Simulation summary

With revPBE0, we obtain for ordered Mg0.5Zn0.5S (#33) a theoretical largest eigenvalue gap in the neighborhood of the Fermi level of 4.701 eV and a theoretical HOMO-LUMO energy gap ΔE_HL of 4.701 eV.